DFT results

a 2-atom Ti cluster on Si(100)-(2×1), with one H on each dimer atom, lowest form found, including any reaction with the surface by rev-vdW-DF2 (remark: the same calculation in r2SCAN+rVV10 missed its lab check; it reacts with the surface, and a lower structure may well be missing) → energy per metal atom referenced to the bulk phase of the metal 1.31 eV, average binding energy per atom of the supported cluster, free-atom reference (positive = bound) 4.07 eV